{"formula": "SrTiO3 (perovskite, 8 f.u. cell, 4 Zr in place of Ti)", "case": "a single unstressed quasirandom cell of Cc symmetry, pseudocubic lattice parameters a ≤ b ≤ c", "xc": "PBEsol", "remark": "the same calculation in PBEsol on the r2SCAN+rVV10 structure missed its lab check", "optical dielectric constant ε_opt (E ∥ a)": 5.21, "high-frequency relative permittivity ε_∞ in the b direction": 5.16, "high-frequency dielectric constant along c": 5.16}
{"formula": "V_O centre in the near-interface region of Al2O3 on cation-terminated In0.5Ga0.5As(001)", "case": "5.8 Å into the amorphous Al2O3 from interface 1, the upper cation-terminated (001) face of In0.5Ga0.5As against Al2O3, total charge +1, reaction: H in the O vacancy → the vacancy + H on a nearby anion", "xc": "HISS", "remark": "one path at one site in one model; not checked against measurements", "E_a (forward) [eV]": 2.58}
{"formula": "Al2O3(0001) (α phase, clean surface)", "case": "surface Al atom (bonded to 3 O, and to P of the adsorbate; 0.3 Å above the adsorbate-free surface's top heavy atom) beside intact adsorbed PH3, coverage 0.73 × 10¹⁴ cm⁻²", "xc": "HSE06 ΔSCF on r²SCAN+rVV10 geometries", "remark": "its lab check passed, but had no case like this; its calibration, in a metal, may not carry over", "Al 2p3/2 core ionization energy (relative to the vacuum level of the surface with no adsorbate, calibrated using one experimental peak) [eV]": 78.39}
{"formula": "the gas-phase dissociative electron attachment e⁻ + Mo(O)EtCl → MoOCl⁻ + C2H5", "xc": "ωB97M-V//ωB97X-D3(BJ)", "remark": "not checked against measurements; a ground state's spin is unsure", "E_th (thermochemical, 0 K) [eV]": 1.13}
{"formula": "a-InGaZnO (In:Ga:Zn = 10:1:1)", "case": "O atom (bonded to 3 In; 3.34 Å from the defect) at an O vacancy holding one H (charge +1; as H on metal; the missing O was bonded to 4 In; nearest metals In at 2.0 Å, In at 2.3 Å, In at 2.6 Å, In at 2.7 Å and Ga at 3.4 Å)", "xc": "HSE06 on r²SCAN geometries", "remark": "such values missed their lab check; a learned potential made the glass", "C_Q (e²qQ/h) of ¹⁷O [MHz]": 5.03}
{"formula": "SiGe (F-43m) with P on 6.25% of the Ge sites (1.5×10²¹ cm⁻³)", "case": "ordered alloy, periodic array of neutral dopants, at the undoped r2SCAN lattice, no spin-orbit coupling", "xc": "r2SCAN", "remark": "not checked against measurements; the sampled k-points may miss some valleys", "Fermi energy E_F above the conduction-band minimum (CBM) [eV]": 0.344}
{"formula": "InGaZnO4", "sg": "P2/m", "case": "Li on Zn's site next to W on In's site, with its cations ordered, in its lowest form at each charge", "xc": "HSE06", "remark": "the supercell may bias an open shell's anisotropy; not checked against measurements", "hydrostatic strain-induced shift in formation energy for charge state q = +1 at ΔV/V = -1.5%, with E_F at the valence band maximum [meV]": -45, "hydrostatic strain-induced shift in formation energy for charge state q = +1 at ΔV/V = +1.5%, with E_F at the valence band maximum [meV]": 30, "change in defect formation energy at -2% biaxial strain in the (001) plane for charge state +1, with the Fermi level at the VBM [meV]": -246, "change in defect formation energy at +2% biaxial strain in the (001) plane for charge state +1, with the Fermi level at the VBM [meV]": 268, "ΔE^f (q = +1, E_F = E_v, σ ∥ [100], ε = -1%) [meV]": -26, "ΔE^f (q = +1, E_F = E_v, σ ∥ [100], ε = +1%) [meV]": 27}
{"formula": "single gas-phase pair of neutral K and Co atoms", "case": "lowest state identified, negative values mean the cobalt end is negative", "xc": "scalar-relativistic r²SCAN", "electric dipole moment μ(r = 0.2 Å) [D]": 1.36, "electric dipole moment μ(r = 0.25 Å) [D]": -4.15, "electric dipole moment μ(r = 0.3 Å) [D]": -3.80, "electric dipole moment μ(r = 0.35 Å) [D]": -3.83, "electric dipole moment μ(r = 0.4 Å) [D]": -3.88, "electric dipole moment μ(r = 0.45 Å) [D]": -3.84}
{"formula": "ZrO2 in the tetragonal P42/nmc phase with 6.25% germanium substitution on the cation sublattice", "case": "σ = 0, single SQS configuration, Zr30Ge2O64", "xc": "HSE06", "remark": "the same calculation in r2SCAN+rVV10 missed its lab check", "average clamped static dielectric constant": 43.3, "lowest principal static dielectric constant at constant strain": 19.2, "intermediate principal static κ at fixed strain": 51.4, "largest principal static dielectric constant at fixed strain": 59.3}
{"formula": "single N-for-O substitution in an amorphous oxide with cation composition In:Ga:Zn = 2:3:1", "case": "nearest neighbors of the original O atom: Ga (1.91 Å), Zn (1.95 Å), Zn (1.98 Å), In (2.20 Å)", "xc": "HSE06", "remark": "a learned potential made the glass; not checked against measurements, and a related check on crystals missed; one site in one model", "reaction energy for filling the oxygen vacancy with ½N2 (charge state 0 → -1, Fermi level at the CBM, negative if favorable) [eV]": -0.22, "reaction energy for filling the oxygen vacancy with ½N2 (charge state +2 → -1, Fermi level at the CBM, negative if favorable) [eV]": -1.19}
{"formula": "amorphous In-Zn oxide (In:Zn = 1:1)", "case": "Zn atom (bonded to 4 O; 3.54 Å from the defect) at interstitial H (charge -1; as H on metal; nearest metals In at 1.8 Å, In at 2.0 Å, In at 2.9 Å, In at 2.9 Å and In at 3.0 Å)", "xc": "HSE06 on r²SCAN geometries", "remark": "such values missed their lab check; a learned potential made the glass; usually not the lowest form at this charge; the sign means little, as η is near 1", "QCC C_Q for Zn-67 [MHz]": 15.1}
{"formula": "reaction of Si(NH2)3(NHSiH3) with H2SO4 in aqueous solution to form SiH3(NH2) and Si(NH2)3(OS(O)2(OH))", "case": "1 M undissociated species in pure water, implicit solvent only", "xc": "ωB97M-V/SMD//B3LYP-D4", "remark": "checked against only a few measurements", "ΔG_rxn at 25 °C [kJ mol⁻¹]": -118.3, "reaction electronic energy [kJ mol⁻¹]": -123.7}
{"formula": "a-InGaZnO (In:Ga:Zn = 5:1:3)", "case": "Ga atom (bonded to 4 O; 3.92 Å from the defect) at an O vacancy (charge +2; the missing O was bonded to 2 In and 1 Zn; nearest metals Zn at 2.0 Å, In at 2.4 Å, In at 2.5 Å, In at 3.4 Å and In at 3.5 Å)", "xc": "r2SCAN", "remark": "not checked against measurements; a learned potential made the glass; without the cell's charged background, about 0.2 eV higher per unit of positive charge; with the core hole its sign may differ", "ΔE_B(Ga 1s, initial state) with respect to the pristine-film Ga average [eV]": 0.12, "Ga 1s BE shift (initial state only, same atom, defective minus pristine) [eV]": 0.03}
{"formula": "a-InGaZnO (In:Ga:Zn = 4:2:3)", "case": "O atom (bonded to 1 In and 2 Ga; 3.78 Å from the defect) at an O vacancy holding two H (charge 0; as two H on metals; the missing O was bonded to 3 In; nearest metals In at 2.0 Å, In at 2.2 Å, In at 2.3 Å, Ga at 3.0 Å and Zn at 3.1 Å)", "xc": "LAK on r²SCAN geometries", "remark": "such values missed their lab check; a learned potential made the glass", "C_Q (e²qQ/h) of ¹⁷O [MHz]": 4.75}
{"formula": "SrTiO3 (perovskite, 8 f.u. cell, 4 Ba in place of Sr)", "case": "one quasi-random cell, (001) film at +1% biaxial strain, space group Ama2, pseudocubic axes a ≤ b", "xc": "PBEsol on r²SCAN+rVV10 geometries", "remark": "not checked against measurements; for one orientation of the dopants", "average titanium Born charge along a [e]": 6.21, "average Born dynamical charge of Ti along b [e]": 6.21, "Born effective charge along c averaged over all Ti ions [e]": 7.06, "average oxygen Born charge along a [e]": -2.97, "average Born dynamical charge of O along b [e]": -2.97, "Born effective charge along c averaged over all O ions [e]": -3.24}
{"formula": "SiH2I2 adsorbed on the Si-terminated HfSi(210) surface (b < c < a)", "xc": "detailed balance with unit sticking on optB88-vdW//rev-vdW-DF2", "remark": "the same calculation in rev-vdW-DF2 missed its lab check on binding energies; some starts fell apart, so it may be short-lived", "log10(k_des/s⁻¹) at 200 °C": -3.7, "log10(k_des/s⁻¹) at 300 °C": 0.0, "log10(k_des/s⁻¹) at 400 °C": 2.5}